Computed values

| compound | system | functional | result |
|---|---|---|---|
| gas-phase formation of WO<sub>2</sub>(CH<sub>3</sub>O)Cl and HCl from WO<sub>2</sub>Cl<sub>2</sub> and CH<sub>3</sub>OH by protonolysis | - | ωB97X-D3(BJ) | r(W–Cl) of the reacting bond in the first reactant 2.25 Å; MBO of the reacting W–Cl bond in reactant 1 1.09; W partial charge in the first reactant (Hirshfeld scheme) 0.78 e; reacting H-O bond distance in reactant 2 0.96 Å; Mayer bond order of the reacting H-O bond in the second reactant 0.98 |
| product complex of the gas-phase reaction WCl5 + Si(OCH3)(OSiH3)3 → W(OSi(OSiH3)3)Cl4 + CH3Cl | doublet; second reactant: a molecular model of a methoxy group; surface modeled: silica | ωB97X-D3(BJ) | scissile W–Cl bond distance 2.67 Å; bond order (Mayer) of the W–Cl bond broken on going from reactants to products 0.37; scissile C–O bond distance 3.08 Å; bond order (Mayer) of the C–O bond broken on going from reactants to products 0.00; r(W–O) for the bond made in the reaction 1.83 Å; Mayer bond order for the tungsten–oxygen bond established in the course of the reaction 1.17 |
| bimolecular gas-phase insertion step SiH<sub>2</sub> + WO<sub>2</sub>Cl<sub>2</sub> → WO<sub>2</sub>(SiH<sub>2</sub>Cl)Cl | - | ωB97X-D3(BJ) | distance in the product between the formerly bonded W and Cl atoms 3.61 Å; Mayer bond order (MBO) of the cleaved W–Cl bond in the product 0.05; newly formed W–Si bond distance in the product 2.55 Å; Mayer bond order of the new W-Si bond in the product 0.90; newly formed Si–Cl bond distance in the product 2.06 Å; Mayer bond order of the new Si-Cl bond in the product 1.12 |
| pre-reaction complex of the gas-phase protolysis WOCl<sub>4</sub> + H<sub>2</sub>O<sub>2</sub> → WO(OOH)Cl<sub>3</sub> + HCl | S = 0 | ωB97X-D3(BJ) | scissile W–Cl bond distance 2.33 Å; bond order (Mayer) of the W–Cl bond broken on going from reactants to products 0.98; scissile H–O bond distance 0.98 Å; bond order (Mayer) of the H–O bond broken on going from reactants to products 0.94; r(W–O) for the bond made in the reaction 2.45 Å; Mayer bond order for the tungsten–oxygen bond established in the course of the reaction 0.26 |
| gaseous WCl5(NCO) | - | PBE0-D3(BJ) | W-Cl bond length (central atom to ligand) 2.284 Å; W-N bond length (central atom to ligand) 1.925 Å; intrinsic atomic orbital charge on the central W 1.43 e; net Bader charge on the W center 2.71 e |
| the gas-phase insertion WOCl4 + SiCl2 → WO(SiCl3)Cl3 | - | ωB97X-D3(BJ) | distance in the product between the formerly bonded W and Cl atoms 3.91 Å; Mayer bond order (MBO) of the cleaved W–Cl bond in the product 0.03; newly formed W–Si bond distance in the product 2.57 Å; Mayer bond order of the new W-Si bond in the product 0.83; newly formed Si–Cl bond distance in the product 2.03 Å; Mayer bond order of the new Si-Cl bond in the product 1.22 |
| prereactive complex in the gas-phase abstraction reaction of WCl<sub>5</sub> with CH<sub>3</sub> forming WCl<sub>4</sub> and CH<sub>3</sub>Cl | S = 1 | ωB97X-D3(BJ) | scissile W–Cl bond distance 2.29 Å; bond order (Mayer) of the W–Cl bond broken on going from reactants to products 1.13; r(C–Cl) for the bond made in the reaction 3.13 Å; Mayer bond order for the carbon–chlorine bond established in the course of the reaction 0.00 |
| exit-channel complex of the gas-phase WCl<sub>5</sub> + Si<sub>2</sub>H<sub>6</sub> → WHCl<sub>4</sub> + SiH<sub>3</sub>SiH<sub>2</sub>Cl ligand exchange | spin doublet | ωB97X-D3(BJ) | scissile W–Cl bond distance 2.69 Å; bond order (Mayer) of the W–Cl bond broken on going from reactants to products 0.33; scissile Si–H bond distance 2.51 Å; bond order (Mayer) of the Si–H bond broken on going from reactants to products 0.03; r(W–H) for the bond made in the reaction 1.69 Å; Mayer bond order for the tungsten–hydrogen bond established in the course of the reaction 0.88 |
| gas-phase reaction WCl5 + C6H5OH → W(OC6H5)Cl4 + HCl | second reactant: a molecular model of a phenolic hydroxyl; surface modeled: an oxidised carbon mask, or a resist | ωB97X-D3(BJ) | r(W–Cl) of the reacting bond in the first reactant 2.30 Å; MBO of the reacting W–Cl bond in reactant 1 1.10; W partial charge in the first reactant (Hirshfeld scheme) 0.51 e; reacting H-O bond distance in reactant 2 0.96 Å; Mayer bond order of the reacting H-O bond in the second reactant 0.96 |
| gaseous WCl2(NMe2)4 | - | PBE0-D3(BJ) | W-Cl bond length (central atom to ligand) 2.424 Å; shortest center-to-ligand W-N distance 1.965 Å; max. W-N bond length (central atom to ligand) 1.982 Å; intrinsic atomic orbital charge on the central W 1.54 e; net Bader charge on the W center 2.67 e |
| gas-phase reaction WCl5 + cyclo[NHSiH2NHSiH2] → W(NHSiH2NHSiH2Cl)Cl4 | second reactant: a molecular model of a silazane ring of two Si; surface modeled: silicon nitride | ωB97X-D3(BJ) | distance in the product between the formerly bonded W and Cl atoms 4.51 Å; Mayer bond order (MBO) of the cleaved W–Cl bond in the product 0.00; newly formed W–N bond distance in the product 1.89 Å; Mayer bond order of the new W-N bond in the product 1.36; newly formed Si–Cl bond distance in the product 2.06 Å; Mayer bond order of the new Si-Cl bond in the product 1.11 |
| transition state for the gas-phase ligand-exchange reaction WCl<sub>5</sub> + SiH<sub>2</sub>Cl<sub>2</sub> → WHCl<sub>4</sub> + SiHCl<sub>3</sub> | doublet-state reaction | ωB97X-D3(BJ) | bond-breaking W···Cl distance 2.52 Å; MBO of the breaking W–Cl bond 0.50; bond-breaking Si···H distance 1.69 Å; MBO of the breaking Si–H bond 0.40; length of the forming W–H bond 1.78 Å; Mayer's bond order for the nascent tungsten-hydrogen bond 0.51 |
| the gas-phase reaction WCl5 + Si(O)(OSiH3)2 → W(OSiCl(OSiH3)2)Cl4 | second reactant: a molecular model of a silanone, which is an Si=O; surface modeled: silica | ωB97X-D3(BJ) | r(W–Cl) of the reacting bond in the first reactant 2.30 Å; MBO of the reacting W–Cl bond in reactant 1 1.10; W partial charge in the first reactant (Hirshfeld scheme) 0.51 e |
| the gas-phase ligand exchange WF6 + SiCl4 → WClF5 + SiCl3F | - | ωB97X-D3(BJ) | length of the new tungsten–chlorine bond in the first reaction product 2.26 Å; W–Cl Mayer bond order in the first product (new bond) 1.21; net atomic charge of W in the first product by Hirshfeld partitioning 0.91 e; r(Si–F) for the bond formed in the second product 1.58 Å; Mayer bond order of the new Si-F bond in the second product 1.18; q(Si) (Hirshfeld, second product) 0.42 e |
| gas-phase reaction WCl5 + SiF(OSiH3)3 → WCl4F + SiCl(OSiH3)3 | second reactant: a molecular model of a fluoride; surface modeled: silica | ωB97X-D3(BJ) | r(W–Cl) of the reacting bond in the first reactant 2.30 Å; MBO of the reacting W–Cl bond in reactant 1 1.10; W partial charge in the first reactant (Hirshfeld scheme) 0.51 e; reacting Si-F bond distance in reactant 2 1.58 Å; Mayer bond order of the reacting Si-F bond in the second reactant 1.22; partial atomic charge (Hirshfeld) on the reacting silicon of the second reactant 0.63 e |
| pre-reaction complex in the gas-phase reaction of WCl<sub>5</sub> with Si(OH)<sub>2</sub>(OSiH<sub>3</sub>)<sub>2</sub> to give W(OSi(OH)(OSiH<sub>3</sub>)<sub>2</sub>)Cl<sub>4</sub> and HCl | doublet; second reactant: a molecular model of a geminal silanol; surface modeled: silica | ωB97X-D3(BJ) | scissile W–Cl bond distance 2.31 Å; bond order (Mayer) of the W–Cl bond broken on going from reactants to products 1.07; scissile H–O bond distance 0.97 Å; bond order (Mayer) of the H–O bond broken on going from reactants to products 0.89; r(W–O) for the bond made in the reaction 2.18 Å; Mayer bond order for the tungsten–oxygen bond established in the course of the reaction 0.39 |